ε-FeSi (P2₁3, #198), In_Si center, 1 in every 16 substituted by DFT (r2SCAN) (remark: doubtful: the moment doesn't fit the electron count, so bands are partly filled on this k-mesh) => net spin moment of the cell 17.96 μB, largest spin moment on one atom 1.460 μB
trigonal Sr₃FeCu₂O₉ (P-3, #147), neutral Va_Sr center (site 2 of 2), 45-atom supercell by hybrid DFT (HSE06) (remark: doubtful) => net spin moment of the cell 14.22 μB, largest spin moment on one atom 2.679 μB
YFBr₂, neutral Va_Br center in a sheet, 36-atom supercell by r²SCAN+rVV10 => net spin moment of the cell 1 μB, largest spin moment on one atom 0.176 μB
trigonal BaCo₂F₆ (P-31m, #162), Fe_Co center, 1 in every 6 substituted by DFT-PBEsol => net spin moment of the cell 19 μB, largest spin moment on one atom 3.711 μB
β-Ga2Se3 (Cc), Cu substituting for Ga (site 2 of 2), 1 in 12 by DFT (LDA) => net spin moment of the cell 0.001 μB, largest spin moment on one atom 0.000 μB
HfZrTiS6, Cl substituting for S (next to 2 Hf and 1 Zr) in a sheet, 8.33% Cl by DFT (r2SCAN) (remark: doubtful) => net spin moment of the cell 1 μB, largest spin moment on one atom 0.372 μB
rhombohedral MgCN₂ (R-3m, #166), Sb_C center, 1 in every 8 substituted by DFT (LDA) => net spin moment of the cell 1 μB, largest spin moment on one atom 0.346 μB
monoclinic MgPbSn₂Te₄ (P2/m, #10), Sb_Pb center, 1 in every 4 substituted by HSE12 (remark: doubtful) => net spin moment of the cell 1 μB
PbGaBO4 (Pnma), neutral B vacancy, 28-atom cell by DFT (r2SCAN) => net spin moment of the cell 3 μB, largest spin moment on one atom 0.787 μB
Bi3InSe6 (Cm), Si substituting for Bi (site 1 of 3), 1 in 9 by DFT-PBEsol => net spin moment of the cell 1 μB, largest spin moment on one atom 0.461 μB
Sc2InGaN4 (R3m), neutral Ga vacancy, 32-atom cell by r²SCAN+D3(BJ)-ATM (remark: doubtful: the moment doesn't fit the electron count, so bands are partly filled on this k-mesh) => net spin moment of the cell 2.389 μB, largest spin moment on one atom 0.528 μB
rhombohedral ZnGeN₂ (R3m, #160), neutral Va_Ge center, 28-atom supercell by DFT (r2SCAN) (remark: doubtful) => net spin moment of the cell 1.985 μB, largest spin moment on one atom 0.830 μB
orthorhombic MgGeN2 (Pna21), Sc substituting for Ge, 1 in 8 by DFT (r2SCAN) => net spin moment of the cell 0.930 μB, largest spin moment on one atom 0.202 μB
In₂S₃, As_S center (site 3 of 3) in a sheet, 1 in every 12 substituted by r²SCAN+D4 => net spin moment of the cell 1 μB, largest spin moment on one atom 0.502 μB
LaAlO3 (Imma), Ge substituting for Al, 25% Ge by DFT (r2SCAN) (remark: doubtful) => net spin moment of the cell 0.415 μB, largest spin moment on one atom 0.061 μB
orthorhombic AgCNS (Pnnm, #58), Mg_Ag center, 1 in every 8 substituted by DFT-PBEsol => net spin moment of the cell 1 μB, largest spin moment on one atom 0.117 μB
orthorhombic ScBiFe₂O₆ (Amm2, #38), neutral Va_O center (next to 2 Fe and 1 Sc), 30-atom supercell by DFT (LDA) (remark: not the ground state) => net spin moment of the cell 28 μB, largest spin moment on one atom 3.854 μB
cubic SrTiF₆ (Fm-3m, #225), vanadium-for-Ti substitution, 1 in every 4 substituted by LDA+U => net spin moment of the cell 1.001 μB, largest spin moment on one atom 1.060 μB
tetragonal Pt₈Cu (I4/mmm, #139), Ni_Pt center (next to 2 Cu and 10 Pt), 12.5% Ni-doped by hybrid DFT (HSE06) (remark: doubtful) => net spin moment of the cell 2.258 μB
orthorhombic Ca₂VO₃ (Immm, #71), neutral Va_Ca center, 36-atom supercell by DFT (r2SCAN) => net spin moment of the cell 2 μB, largest spin moment on one atom 2.364 μB
InFeB2O6 (R-3), Mg substituting for In, 1 in 7 by hybrid DFT (HSE06) (remark: not the ground state) => net spin moment of the cell 34 μB, largest spin moment on one atom 4.234 μB
delta-SrSiO₃, K_Sr center (site 3 of 3), 1 in every 6 substituted by optPBE-vdW => net spin moment of the cell 0.999 μB, largest spin moment on one atom 0.205 μB
monoclinic HfTi₃VN₅ (Cm, #8), neutral Va_Ti center (site 2 of 3), 30-atom supercell by HISS (remark: doubtful: the cells may be in different spin or electronic states, so their differences needn't come from the stated change) => net spin moment of the cell 4 μB
rhombohedral InGa₃Al₃As₇ (R3m, #160), neutral Al_As center (site 3 of 7), 42-atom supercell by AM05 (remark: doubtful: the moment doesn't fit the electron count, so bands are partly filled on this k-mesh) => net spin moment of the cell 1 μB, largest spin moment on one atom 0.067 μB
orthorhombic BaSr₃S₄ (Cmmm, #65), P_S center (next to 1 Ba and 5 Sr), 1 in every 16 substituted by vdW-DF2 => net spin moment of the cell 0.997 μB
SiGe (P63mc), Mn substituting for Si (site 1 of 3), 1 in 18 by DFT-PBEsol (remark: doubtful: the moment doesn't fit the electron count, so bands are partly filled on this k-mesh) => net spin moment of the cell 3.444 μB, largest spin moment on one atom 3.042 μB
α-SrCN₂ (Pnma, #62), Se_N center (site 1 of 2), 1 in every 16 substituted by DFT-PBEsol => net spin moment of the cell 1 μB, largest spin moment on one atom 0.121 μB
rhombohedral In₂Ga₂S₃Se (R3m, #160), neutral S_In center (site 2 of 2), 32-atom supercell by rVV10 => net spin moment of the cell 1 μB, largest spin moment on one atom 0.351 μB
CaTaNO2 (I4/mcm), Mo substituting for Ta, 1 in 8 by DFT (r2SCAN) => net spin moment of the cell 1 μB
Ga3AlP4 (P3m1), neutral Ga vacancy (site 6 of 6), 48-atom cell by DFT (LDA) (remark: doubtful) => net spin moment of the cell 0.286 μB, largest spin moment on one atom 0.067 μB
tetragonal Zn₂GeSiN₄ (I-42m, #121), neutral Va_Si center, 40-atom supercell by LMBJ => net spin moment of the cell 4 μB, largest spin moment on one atom 0.597 μB
rhombohedral Rb₄PbBr₆ (R-3c, #167), In_Pb center, 1 in every 4 substituted by DFT (LDA) => net spin moment of the cell 1 μB, largest spin moment on one atom 0.493 μB